Computed values

We ran PBE on a neutral O monovacancy (site 2 of 3) in orthorhombic ordered Hf<sub>0.75</sub>Ti<sub>0.25</sub>O<sub>2</sub> (space group C222) (36-atom cell, from the pure elements) and found that its formation energy is 6.56 eV.